DFT results

Formula & Space group & Case & Theory & Remark & Work function [eV] \\
\hline
Nb$_2$Fe intermetallic & I4/mmm & (100) surface plane, 7.8 Å slab & vdW-DF-C09 & doubtful & 3.50 \\
Y$_2$ZnIn intermetallic & Fm-3m & (110) surface plane, 5.1 Å slab & HSE06 & - & 3.55 \\
Ga2SnBi2 & I4/mmm & (101) surface, 3.7 Å film & r2SCAN & - & 4.40 \\
Sc$_2$CoGa intermetallic & Fm-3m & (110) surface plane, 9.0 Å slab & PBEsol & not the ground state & 3.57 \\
Pd$_2$Al intermetallic & - & (001)-cut slab, approximately 15 Å thick & PBEsol & - & 4.88 \\
W2MoGe2Si4 & I4mm & (110) surface, 4.6 Å film & PBEsol & - & 4.55 \\
CoCu3In6 & P3m1 & (11-20) surface, 6.7 Å film & r2SCAN+rVV10 & - & 4.46 \\
palladium sulfide Pd$_5$S$_2$ & C2/c & (001) surface plane, 5.3 Å slab & PBEsol & - & 5.30 \\
Pt$_5$Ag$_6$ intermetallic & - & (100)-cut slab, ~9 Å slab cut parallel to {211} of the cubic parent structure, with Au occupying the outermost Pt sites & vdW-DF-cx & - & 4.89 \\
HfCu$_4$Zn$_4$ intermetallic & I4/mmm & (100) surface plane, 16.8 Å slab & PBEsol & - & 4.73 \\
WAgCu intermetallic & I4mm & (100) surface plane, 10.9 Å slab & HSE06 & - & 4.35 \\
ScHf4N4 & I4/m & (001) surface, 9.0 Å film & r2SCAN & - & 2.52 \\
vanadium telluride VTe$_4$ & P4/mcc & (100) surface plane, 19.1 Å slab & HSE06 & - & 4.82 \\
PtAuAgZn intermetallic & P4mm & (110) surface plane, 8.1 Å slab & r2SCAN & - & 4.73 \\
ruthenium(III) iodide & R-3 & ultrathin sheet, layer count 5 & optB88-vdW & - & 5.48 \\
V$_5$Al intermetallic & Cmmm & (100) surface plane, 8.6 Å slab & PBEsol & - & 4.97 \\
yttrium platinum telluride Y$_2$PtTe & R3m & (11-20) surface plane, 6.2 Å slab & r2SCAN+SOC & - & 3.31 \\
tantalum tungsten boride Ta$_2$WB$_2$ & P4/mbm & (100) surface plane, 18.2 Å slab & WC & - & 4.34 \\
hafnium nickel phosphide HfNiP & Pnma & (010) surface plane, 7.3 Å slab & rev-vdW-DF2 & - & 4.35 \\
Ca$_3$PdZn$_8$ intermetallic & C2/m & (100) surface plane, 13.1 Å slab & r2SCAN+D3(BJ)-ATM & - & 3.28 \\
La5ScZn4 & - & (110) film, about 8 Å thick, with Cu for the outermost Zn & vdW-DF-C09 & - & 2.24 \\
BaMnFeP2 & I-4m2 & (100) surface, 7.6 Å film & LDA & - & 3.37 \\
BaSr2Cu & - & (11-20) film, about 9 Å thick (on the ordered crystal's own axes) & rev-vdW-DF2 & - & 2.54 \\
Co4Pt2Cu & R-3m & (11-20) surface, 3.9 Å film & r2SCAN & - & 4.86 \\
BaPd$_2$Au intermetallic & R-3m & (10-10) surface plane, 4.0 Å slab & PBEsol & - & 3.38 \\
Ru2Rh2Co3 & R3m & (11-20) surface, 3.9 Å film & PBEsol & - & 4.45 \\
BaRh$_2$In intermetallic & - & (10-10)-cut slab, ≈12-Å-thick layer with the outermost Rh substituted by Co, indices in the ordered crystal's lattice basis & PBEsol & - & 3.15 \\
MgZr$_6$Bi$_2$ intermetallic & P-62m & (10-10) surface plane, 20.2 Å slab & HSE06 & - & 3.38 \\
(001)-oriented manganese ditelluride surface & Pa-3 & 6.3 Å slab & HSE06 & doubtful: this k-mesh is coarse for a metal & 4.65 \\
scandium manganese germanide Sc$_2$MnGe$_2$ & P4/mbm & (100) surface plane, 13.0 Å slab & HISS & not the ground state & 3.25 \\
YHfCu$_4$ intermetallic & P4/mmm & (110) surface plane, 9.4 Å slab & HSE12s & - & 3.76 \\
Pd$_8$In intermetallic & - & (110)-cut slab, ~12 Å slab cut parallel to {100} of the cubic parent structure, with Cu occupying the outermost Pd sites & HSE06 & - & 4.09 \\